First-principles data

Task: estimate the ωB97M-V/SMD//B3LYP-D4 result for the aqueous oxidation of the Si-Ge bond of Si(OH)-Ge at a corner of a ten-atom cage cut from silicon and capped with H, as on a (111) face, with Si elsewhere (a cluster model of SiGe) by HO2⁻ (3 more waters included explicitly, 1 mol dm⁻³ etchant, oxidation proceeds stepwise) (remark: this method missed its lab check; the change with temperature is unreliable; ωB97M-V's barriers for Ge and SiGe are far above those from measured etch rates).
Answer: Gibbs free energy barrier at 80 °C (largest rise from the reactants or any preceding minimum) 41.6 kJ mol⁻¹ and log10 of the Eyring rate constant per bond (s⁻¹) at 80 °C and 1 M etchant 6.7